Calculated properties

1. V_O + H near the interface of a-SiO2 on a-InGaZnO4 (model 2), 3.4 Å into the amorphous InGaZnO4 from interface 2: DFT (r2SCAN) (remark: one site in one model; a metastable level in HSE06; the glass itself may hold the carrier; the passivant doesn't stay bonded at the defect; includes a wider rearrangement of the stack; the same calculation in HSE06 missed its lab check) (+2/+1) charge transition level above the VBM of amorphous InGaZnO4 0.98 eV
2. near-interface Ga vacancy with added H in an amorphous Al2O3/amorphous InGaZnO4 stack, 2.2 Å into the amorphous InGaZnO4 from interface 1: TASK (remark: one site in one model; one charge is only metastable; the glass itself may hold the carrier; the passivant doesn't stay bonded at the defect; includes a wider rearrangement of the stack; its depth differs with its charge; the same calculation in HSE06 missed its lab check) (+3/+2) charge transition level above the VBM of amorphous InGaZnO4 -0.86 eV, (+1/0) charge transition level above the VBM of amorphous InGaZnO4 -0.07 eV